| Crystal | Symmetry | Case | Method | Remark | Result |
|---|---|---|---|---|---|
| rearranged amorphous Si3N4 with F and NH | - | one impact of a neutral 25 eV He atom, vertical incidence, aimed 0.1 Å from the highest Si, line passing 0.69 Å from an F at z = +0.6 Å and 0.10 Å from an Si at z = −0.8 Å (z up from the top), slab 0 K | r2SCAN molecular dynamics | one trajectory, not a mean; a learned potential made the glass | He projectile depth at deepest penetration (from the topmost host atom, positive downward) 0.14 Å; minimum over time of the distance from the projectile to the nearest F atom 1.00 Å; minimum over time of the distance from the projectile to the nearest H atom 2.61 Å; minimum over time of the distance from the projectile to the nearest N atom 1.39 Å; minimum over time of the distance from the projectile to the nearest Si atom 1.44 Å; maximum Si recoil energy in the slab 0.98 eV |
| amorphous In-Ga-Zn oxide (In:Ga:Zn = 10:1:1) | - | In atom (bonded to 6 O at 2.12 to 2.50 Å) (the higher in coupling of 2 such), defect-free, quenched sample 6 | HSE06 on r2SCAN geometries | such values missed their lab check, which had only other elements; a learned potential made the glass | quadrupole coupling constant C_Q of ¹¹⁵In 165 MHz |
| the reaction MoCp(CO)2(NO)(g) + 8/3 O3(g) → Mo(s) + 4 CO2(g) + 3 CO(g) + 5/2 H2(g) + 1/2 N2(g) | - | - | RPBE//rev-vdW-DF2 | this method missed its lab check, putting depositions too far uphill | reaction energy (electronic) -18.29 eV; free energy change of the reaction at 200 °C, 1 bar of each gas -22.86 eV; free energy change of the reaction at 300 °C, 1 bar of each gas -23.70 eV; free energy change of the reaction at 400 °C, 1 bar of each gas -24.55 eV |
| interstitial C near the interface of Al2O3 on 4H-SiC(0001) | - | 0.7 Å into the amorphous Al2O3 from interface 1, the Si face, (0001), of 4H-SiC against Al2O3, bonded to 1 C + 3 Si at charge +2, bonded to 4 Si at charge -2 | HISS | one site in one model; shallow levels aren't counted; includes a wider rearrangement of the stack; the defect moves or rebonds away from this site; its depth differs with its charge | equilibrium charge state for EF = E_VBM of 4H-SiC 2 e; stable charge state for EF at the 4H-SiC conduction band minimum -2 e |
| bare, unpassivated (111) Cu2O | - | O atom (bonded to H and C, and to Cu of the surface; donating an H bond to O) of intact adsorbed EtOH, coverage 0.81 × 10¹⁴ cm⁻² | r2SCAN ΔSCF on r2SCAN+rVV10 geometries | not checked against measurements; another termination may be more stable; the surface is metastable, as it has a lower form; includes a rearrangement of the slab | O 1s core-electron binding-energy shift with respect to O bonded to H and C in gaseous C2H5OH -0.05 eV; initial-state part of the O 1s shift (relative to O bonded to H and C in gaseous EtOH) 2.50 eV; final-state (screening) part of the O 1s shift (relative to O bonded to H and C in gaseous EtOH) -2.55 eV |
| a-In-Zn-O (cation ratio In:Zn = 1:2) | - | O atom (bonded to 4 Zn; 2.00 Å from the defect) at interstitial H (charge -1; as a hydroxyl; nearest metals Zn at 2.2 Å, In at 2.5 Å, Zn at 2.5 Å, Zn at 2.6 Å and Zn at 2.7 Å) | r2SCAN | such values missed their lab check; a learned potential made the glass; it may ionize in a larger cell; metals trap two of the electrons, and in HSE06 such forms are almost never as stable as charge +1; includes a lasting rearrangement of the glass | C_Q(¹⁷O) -3.07 MHz; ηQ 0.61 |
| β-Ga2O3 | - | Ge–Ca defect pair (Ge_Ga–Ca_Ga), charge +1, spin 1/2, on the Ga site with 4 O at a mean 1.84 Å and the Ga site with 6 O at a mean 2.00 Å, about C1 symmetry, nucleus: Ga with 6 O at 1.93 to 2.07 Å, 2.07 Å from the atom with the most spin | r2SCAN on HSE06 geometries | the isotropic part lacks core polarization; in a test radical the isotropic part was over 25% off the all-electron value | Fermi contact term for ⁶⁹Ga -44.3 MHz; ⁶⁹Ga anisotropic hyperfine parameter b (A∥ = a + 2b) -0.59 MHz |
| gas-phase dissociative ionization e⁻ + SbCl2(NEt2) → SbCl(NEt2)⁺ + Cl + 2 e⁻ | - | - | CCSD(T)//ωB97X-D3(BJ) | not checked against measurements | thermodynamic energy threshold E_thr at 0 K 10.06 eV |
| MgZn3Se4 | #215 | W interstitial (W_i), chemically ordered alloy | r2SCAN | this charge state isn't settled | nearest-neighbor W-Zn distance (charge state 0) 2.46 Å; nearest-neighbor W-Zn distance (charge state -1) 2.48 Å |
| InGaZnO4 (R3m) with Sb on 25% of the Zn sites (3.1×10²¹ cm⁻³) | - | crystal with Ga and Zn in separate layers, periodic array of neutral dopants, at the undoped r2SCAN lattice, site symmetry 1, no spin-orbit coupling | LAK on r2SCAN geometries | not checked against measurements; the host is distorted throughout the cell; another form is close in energy, and other methods may prefer it; the valence band edge is ill-defined | shift on doping of the fourth-lowest level into which the valence band edge splits 0.454 eV; spectral weight of the fourth-lowest level into which the valence band edge splits 8 % |
| extra Ag atom in amorphous SiO2 with one OH group per six Si | - | ground-state site in each structural model, averaged over models | r2SCAN | not checked against measurements; the glass is a bond-switching model; an electronic state is unsure; inside a band | (+/2+) CTL above the VBM -0.83 eV |
| F-terminated α-Al2O3(0001) (10.2 F/nm²) | - | reaction Al(NH2)2* + F* → Al vacancy + AlF(NH2)2(g) at a top Al atom (originally bonded to 3 F and 3 O), restructured surface, 1.37 nm² supercell | HSE06-D3(BJ)//r2SCAN+rVV10 | not checked against measurements; the surface has many rebuilt forms, and lower ones may exist | desorption energy (E_des) of the etch product 6.37 eV |
| Si2N2O | Cmc21 | Sb on Si's site, net spin 1 μB at charge 0 and 0 μB at charge -1 | HSE06 | such energies were too low in their lab check | Eem for electron capture at q = 0 (vertical, if radiative) 1.96 eV; E_abs for electron photoemission to the conduction band from q = -1 (vertical) 4.57 eV; Eem^vert (h⁺ capture, initial q = -1) 2.02 eV; vertical absorption energy for exciting a valence band electron to the defect at charge 0 4.64 eV |
| bromine transfer from ScBr2* to the Sc/Si-terminated ScSi(010) surface (c < a < b axis convention) to give ScBr* and Br* | - | - | harmonic transition-state theory on rev-vdW-DF2 | this method missed its lab check on barriers | log₁₀ of the forward rate constant kf (s⁻¹) at 200 °C 0.5; log₁₀ of the forward rate constant kf (s⁻¹) at 300 °C 2.6; log₁₀ of the forward rate constant kf (s⁻¹) at 400 °C 4.1; log10 of the backward rate constant in site⁻¹ s⁻¹ at 300 °C and unit coverages 8.7 |
| Ti3SiC2 | #194 | Rh diffusion via vacancies, on the Si sublattice, in a pair with one Si vacancy | RPBE on r2SCAN geometries | the same calculation in r2SCAN missed its lab check; a lower path may be missing; diffusion in real samples may be far faster | Q with thermal equilibrium vacancies (relative to bulk Si) 2.72 eV |
| amorphous In-Ga-Zn oxide (In:Ga:Zn = 5:1:3) | - | O atom (bonded to 2 In and 2 Zn; 2.95 Å from the defect) at interstitial H (charge -1; as H on metal; nearest metals In at 1.8 Å, In at 1.9 Å, Zn at 2.7 Å, Zn at 3.4 Å and In at 3.4 Å) | r2SCAN | not checked against measurements; a learned potential made the glass; usually not the lowest form at this charge; includes a lasting rearrangement of the glass; without the cell's charged background, about 0.2 eV higher per unit of positive charge; with the core hole its sign may differ | initial-state chemical shift of the O 1s binding energy from its mean in the defect-free film 0.06 eV; initial-state ΔBE(O 1s) vs. the same atom without the defect 0.34 eV |
| third transition state in the aqueous oxidation of the In-P bond of In(OH)2(H2O)-PH2 (a cluster model of InP) by H2O2 with H3O⁺ | - | 3 further explicit waters, etchant at 1 mol/L, its parts already together, multistep oxidation; at this point: In-O forms and In-P breaks | B3LYP-D4/C-PCM | - | In–P distance to the leaving group 3.110 Å; unsigned wavenumber of the imaginary mode 60 cm⁻¹; bond-forming In–O distance 2.435 Å; attack angle relative to the bond to the leaving group 71 deg |
| the aqueous oxidation of the Si-Si bond of SiF-Si at a corner of a ten-atom cage cut from silicon and capped with H, as on a (111) face (a cluster model of silicon) by ClO⁻ | - | 3 further explicit waters, etchant at 1 mol/L, multistep oxidation | PBE0-D3(BJ)/SMD//B3LYP-D4 | this method missed its lab check; the change with temperature is unreliable; the vibrations don't confirm a saddle; only the oxidant's O transfer was searched, and its Cl transfer may be much faster | common logarithm of the transition-state theory (TST) rate per bond per second in 1 molar etchant at 80 °C 4.5 |
| m-HfO2 | - | La–F defect pair (La_Hf–F_O), defect charge +1, S = 1/2, O position (3 × Hf, d_avg = 2.08 Å), ~C1 point symmetry | HSE06 | - | N↑ − N↓ summed over all F atoms 0.00 electrons; N↑ − N↓ summed over all Hf atoms -0.03 electrons; N↑ − N↓ summed over all La atoms 0.02 electrons; N↑ − N↓ summed over all O atoms 1.00 electrons |
| Si | - | Sb–Au defect pair (Sb_Si–Au_Si), charge +1, spin 1/2, about Cs symmetry, nucleus: Si with 3 Si at 2.32 to 2.35 Å and 1 Au at 2.42 Å, with the most spin | PBEsol on HSE06 geometries | the ground state is unsure; the isotropic part lacks core polarization | isotropic hyperfine interaction with the ²⁹Si nucleus -59.3 MHz; silicon-29 dipolar hyperfine coupling constant (A∥ − A_iso)/2 -24.8 MHz |
| hydroxylated monoclinic ZrO2(001), with 7.5 bridging OH per nm² | - | loss peak (mostly the O-H stretch of OH bonded to two Zr) in the infrared difference spectrum (after less before, reacting groups only, field normal to the surface, 20 cm-1 line width) of the step O-H* + SiMe3(NMe2) → O-SiMe3* + HNMe2, 1.1 nm² cell | r2SCAN+rVV10 | such values missed their lab check in r2SCAN+rVV10; the product may have lower forms | harmonic vibrational frequency 3812 cm⁻¹ |
| reactant complex of the gas-phase abstraction Rh(EtCp)(CO)2 + CH3 → Rh(cyclo[C(CH2CH2)CHCHCHCH])(CO)2 + CH4 | - | doublet state | PW6B95-D3(BJ)//ωB97X-D3(BJ) | not checked against measurements | ΔH_298 with respect to the isolated reactants -3.2 kJ/mol |
| Os | #194 | Re diffusion via vacancies, on the Os sublattice, in a pair with one Os vacancy | r2SCAN | - | Bader charge on Re at the saddle point 0.46 e; transition-state rhenium magnetic moment 0 μ_B; saddle-point relaxation volume -0.2 Å3; minimum Re-Os distance at the transition state 2.67 Å |
| a-In-Ga-O (cation ratio In:Ga = 1:1) | - | O atom (of those within 4 Å) whose 1s level changes most at an O vacancy (charge 0) | LAK with a full core hole on r2SCAN geometries | such values missed their lab check; a learned potential made the glass; some sites may ionize in a larger cell; some sites aren't minima in HSE06; some sites include a lasting rearrangement of the glass | ΔE_onset(O K-edge), defect minus pristine at the same atom, mean of 5 sites bonded to 3 Ga -0.23 eV; shift in the O K-edge absorption threshold from that of the same atom with no defect, average of the 11 sites with bonds to 2 indium and 1 gallium atoms -0.44 eV; shift in the O K-edge absorption threshold from that of the same atom with no defect, average of the 3 sites with bonds to 2 indium and 2 gallium atoms -0.56 eV; ΔE_onset(O K-edge), defect minus pristine at the same atom, mean of 3 sites bonded to 3 In -0.25 eV; shift in the O K-edge absorption threshold from that of the same atom with no defect, average of the 3 sites with bonds to 3 indium and 1 gallium atoms -0.30 eV; shift in the O K-edge absorption threshold from that of the same atom with no defect, average of the 5 sites with bonds to 1 indium and 2 gallium atoms -0.09 eV |